- rhombohedral Rb4PtAs2 (space group R-3m, No. 166), (11-20) facet, 14.5-Å-thick slab: HSE06 calculated electronic band gap 0.0 eV
- trigonal ScPbIO6 (space group P312, No. 149): MACE-MPA-0 (machine-learned potential) G_H 37.84 GPa, Hill-averaged Young's modulus 98.54 GPa, elastic stiffness c11 164.5 GPa, elastic stiffness c12 87.67 GPa, elastic stiffness c13 42.94 GPa, elastic stiffness c33 106.5 GPa
- rhombohedral RuNiCu2 (space group R3m, No. 160), (11-20) facet, 5.1-Å-thick slab: HSE06 calculated electronic band gap 0.0 eV
- TaPd8 (space group I4/mmm): EAM (force field) min. optical phonon freq. at Γ (imag. as negative) 99.06 cm⁻¹
- Ca2Au2Al, (100) film, thickness ≈ 15 Å, indices referred to the ordered cell, Cu substituted for the outermost Au: HSE06 density of electronic states g(E) within roughly 0.2 eV on either side of the Fermi level 0.418 states/eV per atom
- tetragonal Au2In (space group I4/mcm, No. 140), (101) facet, 9.1-Å-thick slab: PBEsol E_surf 0.9 J/m^2
- monoclinic InAlTe3 (space group P21/c, No. 14): mBEEF (remark: doubtful: it includes the strain energy of another functional's geometry) E_f -0.4 eV per atom
- D022 VPt3 (space group I4/mmm), Fe substituting for V, 1 in 9: r2SCAN density of electronic states g(E) within roughly 0.4 eV on either side of the Fermi level 0.879 states/eV per atom, spin polarisation near the Fermi level 32.02 %, total spin magnetic moment of the cell 11.97 μ_B, highest spin magnetic moment among all atomic sites 3.550 μ_B
- monoclinic Ca2Cu2Ga (space group C2/c, No. 15), (100) facet, 13.7-Å-thick slab: HSE06 work function 2.5 eV
- monoclinic Pt2Sn2MoWS12 (space group C2, No. 5): r²SCAN+rVV10 mean separation ⟨d⟩ between molybdenum and its 6 closest neighbors 2.418 angstrom, mean separation ⟨d⟩ between tungsten and its 6 closest neighbors 2.405 angstrom
- cubic Fe3As (space group Pm-3m, No. 221): WC net spin moment 1.6 μ_B/atom
- monoclinic Nb3VMo2Al2 (space group C2, No. 5): BEEF-vdW E_f -0.2 eV per atom